DFT results

When a 2D sheet of SnAsSe3 in R3m (1 ML) is calculated with HSE06+D3(BJ), the calculated band gap is 0.0 eV.

We ran DFT (r2SCAN) on La5GeSi2 in Fmmm and found that its lattice constant a is 11.41 Å, its lattice constant b is 11.41 Å and its lattice constant c is 13.92 Å.

When BSi2P(110) surface in I-42d (film 8.8 angstroms in thickness) is calculated with r2SCAN+D4, the surface energy is 2.1 J/m².

When the point defect Mn_Co in L12 Pt3Co (substitution level 1/8) is calculated with SOGGA (remark: doubtful: it includes the strain energy of another functional's geometry), the substitution energy is -0.9 eV.

We ran DFT (PBEsol) on AlIn4PSb4 in Cm and found that its calculated gap between filled and empty levels is 0.000 eV.

We ran DFT (PBEsol) on the neutral point defect Hf_Ga in GaHf2C in R3m (28-atom supercell, elemental reference states) and found that its defect formation energy is 1.8 eV.

When a neutral Al vacancy (next to 1 Ag, 6 Al and 4 Ni) in Ni2AgCuAl6 in P3m1 (40-atom cell) is calculated with DFT (PBEsol), the density of states within about 0.4 eV of the Fermi level is 0.225 states/eV per atom.

When the point defect Fe_Co (13-fold site) in Co3Ti2Sc in P4/mmm (substitution level 1/12) is calculated with DFT (r2SCAN) (remark: doubtful), the substitution energy is 0.6 eV.

When the (010) surface of Pb3SSe2 in C2/c (19.2 Å film) is calculated with DFT (r2SCAN), the ionization potential is 4.5 eV.

When the neutral point defect V_Au in AgAuK2O4 in Amm2 (cell size N_atoms = 32) is calculated with hybrid DFT (HSE06), the calculated widest gap near the Fermi level is 1.004 eV, the calculated gap between filled and empty levels is 1.004 eV, the net spin moment of the cell is 3 μB and the largest spin moment on one atom is 0.848 μB.

When the point defect Sr_K in MnNaK2Cl6 in I4/m (substitution level 1/6) is calculated with DFT (r2SCAN), the net spin moment of the cell is 13 μB and the largest spin moment on one atom is 4.359 μB.

We ran DFT (LDA) on ZnRbP(11-20) surface in P63/mmc (film 10.1 angstroms in thickness) and found that its ionization potential is 3.6 eV.

We ran DFT (LDA) on RhCo2Ni in I4/mmm and found that its density of states within about 0.2 eV of the Fermi level is 1.353 states/eV per atom, its mean Fermi velocity is 2.378 10⁵ m/s, its spin polarisation near the Fermi level is -48.89 % and its largest spin moment on one atom is 1.707 μB.

We ran DFT (LDA) on a thin (10-10)-oriented layer of In6MgCa2 (slab thickness of about 11 Å, surface indexed in the ordered cell) and found that its work function is 3.7 eV.

When the (11-20) surface of RuCo2Ni in R3m (5.1 Å film) is calculated with DFT (PBEsol), the calculated band gap is 0.0 eV.

We ran PET-OMat-S (machine-learned potential) on the neutral point defect V_Ta in Mo5Ta2Ti in I4/mmm (32-atom supercell, elemental reference states) and found that its defect formation energy is 4.3 eV.